DFT results

At the one-shot HSE06 on r²SCAN+rVV10 orbitals and geometries level, a free-standing (001) film of 8 cation layers cut from polar orthorhombic (Pca21) ZrO2 (polar axis c, in-plane lattice relaxed, with areas as cut, bare, faces named by its polarization as cut) (remark: not checked against measurements) shows an energy of the crystal that it was cut from relative to the bulk monoclinic (P21/c) phase of 62.4 meV per cation.
At the rev-vdW-DF2 level, the reaction CH$_{2}$CHO* + O* → CH$_{2}$CO* + OH* on the Ru(0001) surface (remark: this method missed its lab check) shows an activation barrier from the separately adsorbed reactants of 1.39 eV.
At the rev-vdW-DF2 level, the elementary step RhCl(PF$_{3}$)* → RhCl* + PF$_{3}$* over Rh(111) in the presence of 2.0 preadsorbed CN species per nm² (1.01 nm² cell) (remark: the barrier may be too high, as the path starts above the reactants' lowest state) shows a Rh-P distance in the transition state (breaking bond) of 3.22 Å, a magnitude of the transition state's imaginary frequency (rigid slab) of 58 cm-1, a net Bader charge on the adsorbate in the transition state of -0.15 e and a zero-point correction to the forward barrier of -0.04 eV.
According to LDA, wurtzite Al0.67Sc0.33N with Mg on 12.5% of the cation sites and compensating vacancies on 4.17% of the N sites (stress-free, one quasi-random Al26Sc16Mg6N46 cell) has a longitudinal sound speed along c at open circuit of 7.79 km/s.
According to r²SCAN with semicore states, the 24 Ga atoms in InGaZnO$_{4}$ in the amorphous state (defect-free, quenched sample 7) (remark: such values missed their lab check; a learned potential made the glass) has a mean size of the quadrupole coupling C_Q of ⁷¹Ga (over all) of 15.7 MHz, a mean size of the quadrupole coupling C_Q of ⁷¹Ga (over the 15 bonded to 4 O) of 14.9 MHz and a mean size of the quadrupole coupling C_Q of ⁷¹Ga (over the 8 bonded to 5 O) of 17.4 MHz.
At the PBEsol + Landauer transport level, Cu substituting for Al at the asymmetric 31° grain boundary (-5 -3 4)/(-3 2 1) in θ-CuAl2 (lowest arrangement found, 3.63 antisite atoms per nm²) (remark: the same calculation in r2SCAN missed its lab check on pure metals' clean boundaries; includes any change in the boundary's own structure) shows a specific resistance added to the clean boundary's of 0.118 fΩ m².
According to r²SCAN ΔSCF on r²SCAN+rVV10 geometries, an O atom (in CHO2; bonded to C; accepting 3 H bonds from O) of reacted HCOOH (split into CHO2 (on Hf) and H (on O)) on ($\bar{1}$11)-oriented monoclinic HfO$_{2}$ with a hydroxylated surface holding 2.3 terminal OH, 2.3 bridged OH and 2.3 H$_{2}$O per square nanometre (coverage 0.76 per nm²) (remark: its lab check passed, but had no case like this; other products may be lower) has a core-level O 1s binding energy (from the vacuum level of the adsorbate-free surface, calibrated to one measured line) of 536.90 eV, a core-level O 1s binding-energy shift (relative to the substrate's own line) of 2.16 eV, an initial-state part of the O 1s shift (relative to the substrate's own line) of 0.91 eV and a final-state (screening) part of the O 1s shift (relative to the substrate's own line) of 1.25 eV.
At the transition-state theory on rev-vdW-DF2//r²SCAN+rVV10 level, the reaction O-H* + Ru(EtCp)2 → O-Ru(EtCp)* + EtCpH (Ru(EtCp)2 = bis(ethylcyclopentadienyl)ruthenium) on a-Ta$_{2}$O$_{5}$ with an OH site density of 4.7 sites/nm² (1.27 nm² cell, gas at 10 Pa) (remark: not checked against measurements; one patch of a glass that a learned potential made; the slab has a lower form) shows a Arrhenius activation energy of desorption of the gaseous product (250 °C) of 0.76 eV and a log10 of the rate constant of desorption of the gaseous product in s⁻¹ (250 °C) of 12.3.
According to HSE06 ΔSCF on r²SCAN+rVV10 geometries, a Cl atom (bonded to Hf; one of 3 alike) of intact adsorbed HfCl4 on bare Ge(100), with buckled dimers (p(2×2)) (coverage 0.78 per nm²) (remark: its lab check passed, but had no case like this) has a core-level Cl 2p3/2 binding energy (from the vacuum level of the adsorbate-free surface, calibrated to one measured line) of 203.29 eV.
According to rev-vdW-DF2, MoO$_{2}$(CH$_{3}$)F_ads on molybdenum (110) has a shortest bond from adsorbate Mo to surface Mo of 2.50 Å, a shortest bond from adsorbate C to surface Mo of 2.29 Å, a shortest bond from adsorbate H to surface Mo of 2.12 Å, a shortest bond from adsorbate O to surface Mo of 2.10 Å, a Mo-C bond length within the adsorbate of 2.48 Å and a longest C-H bond length within the adsorbate of 1.15 Å.
According to HSE, Pt1 Si1 Zr1 in Pnma, orthorhombic (r2SCAN structure, axes b < a < c) (remark: its Fermi surface is small, so slight doping could change this greatly) has a mean Fermi velocity of 4.14 ×10⁵ m/s.
According to r²SCAN + a Boltzmann-Landauer line model, a polycrystalline fluorite CoSi2 interconnect line with no liner (trench twice as deep as wide, 295 K, diffuse walls, grains as long as the conductor is wide) (remark: not checked against measurements; some of the line model's inputs missed their lab checks; the grain boundaries' resistance may not be converged; a grain boundary is taken without spin, though a magnetic state lies lower; the grain boundaries' resistance may depend on the cell) has a total resistivity (8 nm wide trench) of 46.5 μΩ cm, a total resistivity (10 nm wide trench) of 38.9 μΩ cm, a total resistivity (15 nm wide trench) of 28.7 μΩ cm, a total resistivity (20 nm wide trench) of 23.7 μΩ cm and a total resistivity (50 nm wide trench) of 14.6 μΩ cm.
According to HSE, a Si dangling bond (backed by two O and one Si) near the interface of SiO2 on Si(110) (1.4 Å into the amorphous SiO2 from interface 1, total charge 0, reaction: Si• + HF → Si-F + H) (remark: one path at one site in one model; the released atom ends up bonded, not free; more than one step, with one saddle converged; not checked against measurements) has a forward barrier of 0.21 eV and a reverse barrier of 1.32 eV.
At the rev-vdW-DF2 level, Mo(NH$_{2}$)(HF)F$_{3}$ adsorbed on the Mo/N-terminated (001) surface of β-Mo$_{2}$N shows a net Bader charge on the adsorbate of -1.15 e, a work function change on adsorption (one adsorbate per 1.08 nm²) of -0.18 eV and a highest harmonic wavenumber of the adsorbate of 3556 cm-1.
At the r²SCAN+rVV10 level, Br$_{2}$ adsorbed on Si(100)-(2×1) with one OH and one H per dimer, all OH on the same side of the row (coverage 0.85 per nm², intact) (remark: not checked against measurements; at best metastable, as a reacted form is lower in r2SCAN+rVV10) shows an adsorption energy (negative if bound) of -0.50 eV.
At the ωB97M-V//PBE0-D3(BJ) level, the gas-phase reaction Al(N(CH3)2)(C2H5)2 → Al(C2H5)2 + N(CH3)2 (remark: not checked against measurements) shows a reaction enthalpy at 298 K of 401.6 kJ/mol.
According to ωB97M-V//ωB97X-D3(BJ), the gas-phase dissociative ionization e⁻ + AsHF2 → AsHF + F⁺ + 2 e⁻ (remark: not checked against measurements) has a thermochemical threshold energy at 0 K of 22.04 eV.
At the r²SCAN level, the vacancy–H complex (Vac$_{\mathrm{C}}$–H$_{\mathrm{i}}$) in 4H-SiC (4H polytype, charge -1, C1 symmetry, local vibrational mode: the highest of 2, an asymmetric Si-H-Si stretch) (remark: rough, as the stretch pulls hard on its neighbours) shows a harmonic wavenumber of 1678 cm-1, a harmonic wavenumber (96-site cell) of 1642 cm-1 and a harmonic wavenumber (D in place of the defect's H) of 1208 cm-1.
At the ωB97X-D3(BJ) level, the reactant complex of the gas-phase oxidative addition RhCl(PF3)2 + Si2H6 → Rh(SiH3)2Cl(PF3)2 (singlet) shows an entropy at 298 K and 1 bar relative to the separated reactants of -164.7 J/(mol K), a Rh-H distance (additional bond between the two reactants) of 1.74 Å, a Rh-H Mayer bond order (additional bond between the two reactants) of 0.36 and a total Hirshfeld charge on the first reactant's atoms of -0.03 e.
According to r²SCAN-D4//PBE0-D3(BJ), the gas-phase reaction TaEtF4 → TaHF4 + C2H4 (remark: not checked against measurements) has a reaction enthalpy at 298 K of 149.7 kJ/mol.
According to ωB97M-V//PBE0-D3(BJ), the gas-phase reaction MoOCl4 + H2 → Mo(O)HCl3 + HCl (remark: not checked against measurements) has an activation enthalpy at 298 K (one step, from separated reactants) of 136.7 kJ/mol, a Gibbs energy of activation at 298 K and 1 bar (one step, from separated reactants) of 169 kJ/mol, a Gibbs energy of activation at 500 K and 1 bar (one step, from separated reactants) of 193 kJ/mol and a Gibbs energy of activation at 700 K and 1 bar (one step, from separated reactants) of 217 kJ/mol.
At the r²SCAN-D4//ωB97X-D3(BJ) level, gaseous MnI3 (name: manganese triiodide) (remark: not checked against measurements; lacks the spin-orbit correction) shows a vertical ionization energy of 8.77 eV.
According to r²SCAN ΔSCF on r²SCAN+rVV10 geometries, a surface Co atom (bonded to H and 9 Co, and to Si of the adsorbate; 0.1 Å above the adsorbate-free surface's top heavy atom; one of 3 alike) beside reacted SiH4 (split into SiH3 (on Co) and H (on Co)) on bare Co(0001) (coverage 1.19 per nm²) (remark: its lab check passed, but had no case like this; its calibration, in a metal, may not carry over; other products may be lower; about the mean of a spin-split line) has a core-level Co 2p3/2 binding energy (from the Fermi level, calibrated to one measured line) of 778.46 eV.
At the HISS level, oxygen-vacancy–chlorine complex near the interface of an amorphous Al$_{2}$O$_{3}$ film on amorphous InGaZnO$_{4}$ (0.7 Å into the amorphous InGaZnO4 from interface 2) (remark: one site in one model; a lower structure may be missing; not checked against measurements) shows a binding energy (positive if bound) relative to a free Cl atom (Fermi level at the VBM of amorphous InGaZnO4) of 0.13 eV, a binding energy (positive if bound) relative to a free Cl atom (Fermi level at mid-gap of amorphous InGaZnO4) of 1.91 eV and a binding energy (positive if bound) relative to a free Cl atom (Fermi level at the CBM of amorphous InGaZnO4) of 3.68 eV.